r2SCAN meta-GGA predicts that ordered Hf<sub>0.5</sub>Zr<sub>0.5</sub>Mn<sub>2</sub> (P6<sub>3</sub>mc, No. 186) has a fractional change in magnetic moment per fractional change in volume of 1.30 and a bulk modulus −V(∂P/∂V) of 89.0 GPa.